First-principles data

PBEsol predicts that a (111)-oriented RuCa2H6 surface (space group Fm-3m) (film 12.3 angstroms in thickness) has a surface energy of 0.59 J/m².
PBEsol gives a (100)-oriented Hg3SnS4 surface (space group I-42m) (film 6.0 angstroms in thickness) a surface energy of 0.27 J/m².
SOGGA predicts that a (10-10)-oriented TiAlSiN surface (space group P6_3mc) (film 12.3 angstroms in thickness) (remark: doubtful: it includes the strain energy of another functional's geometry) has a surface energy of 1.71 J/m².
PET-MAD-S 1.6+D3(BJ) (machine-learned potential) predicts that a (110)-oriented SrB6 surface (space group Pm-3m) (film 8.9 angstroms in thickness) has a surface energy of 3.49 J/m².
PBEsol predicts that a (001)-oriented Cu5Pt6Sb surface (space group Immm) (film 5.9 angstroms in thickness) has a surface energy of 2.23 J/m².
HISS gives the (11-20) surface of Sc4InGaN2 (space group P-6m2) (8.0 Å film) (remark: doubtful: it includes the strain energy of another functional's geometry) a surface energy of 1.56 J/m².
r2SCAN+SOC predicts that a (101)-oriented Cu2AgAu3 surface (space group P4/mmm) (film 10.9 angstroms in thickness) (remark: doubtful: it includes the strain energy of another functional's geometry) has a surface energy of 1.24 J/m².
HSE06 predicts that a (110)-oriented Al5Pt4Rh surface (space group P4/m) (film 19.1 angstroms in thickness) (remark: doubtful: it includes the strain energy of another functional's geometry) has a surface energy of 1.74 J/m².
HISS gives a (10-10)-oriented Ga2AgPd2Sc surface (space group P-3m1) (film 7.6 angstroms in thickness) (remark: doubtful: it includes the strain energy of another functional's geometry) a surface energy of 1.41 J/m².
PET-OMat-S (machine-learned potential) predicts that a (110)-oriented MnTlCs2Cl6 surface (space group Fm-3m) (film 11.2 angstroms in thickness) has a surface energy of 0.12 J/m².
PBEsol gives the (11-20) surface of Ga4NP2Sb (space group P3m1) (5.7 Å film) a surface energy of 0.43 J/m².
EAM (force field) gives a (100)-oriented Al2Cu2Ag surface (space group P4/mbm) (film 10.7 angstroms in thickness) a surface energy of 1.21 J/m².
PET-OMat-S (machine-learned potential) gives a (100)-oriented CrBaO4 surface (space group I4_1/amd) (film 7.8 angstroms in thickness) a surface energy of 0.22 J/m².
r²SCAN predicts that a (11-20)-oriented HfBe2 surface (space group P6/mmm) (film 9.4 angstroms in thickness) has a surface energy of 2.75 J/m².
PBEsol gives a (110)-oriented AlRh2Sc3 surface (space group P4/mmm) (film 6.8 angstroms in thickness) a surface energy of 1.65 J/m².
PET-OMat-S (machine-learned potential) gives a (111)-oriented L12 SnPt3 surface (film 11.6 angstroms in thickness) a surface energy of 1.10 J/m².
MACE-MPA-0 (machine-learned potential) gives a (100)-oriented Au2Pd6Pt surface (space group C2/m) (film 16.7 angstroms in thickness) a surface energy of 1.46 J/m².
r²SCAN predicts that a (100)-oriented AlZnNO surface (space group Pca2_1) (film 13.7 angstroms in thickness) has a surface energy of 1.74 J/m².
WC gives a (110)-oriented pyrite-type SiN2 surface (film 9.4 angstroms in thickness) (remark: doubtful: it includes the strain energy of another functional's geometry) a surface energy of 4.81 J/m².
r²SCAN predicts that a (100)-oriented AcLi2BS4 surface (space group I-42m) (film 9.5 angstroms in thickness) has a surface energy of 0.77 J/m².
LDA predicts that a (010)-oriented ZrInAgTe3 surface (space group P2_1/m) (film 4.1 angstroms in thickness) (remark: doubtful: it includes the strain energy of another functional's geometry) has a surface energy of 0.41 J/m².
r2SCAN+SOC gives a (100)-oriented GaAuMg2Sr surface (space group I4mm) (film 8.9 angstroms in thickness) a surface energy of 0.90 J/m².
EAM (force field) predicts that the (010) surface of MgPtPd4 (space group Cmmm) (11.6 Å film) has a surface energy of 1.76 J/m².
HSE06 gives a (010)-oriented InTl4I5 surface (space group Immm) (film 6.9 angstroms in thickness) a surface energy of 0.05 J/m².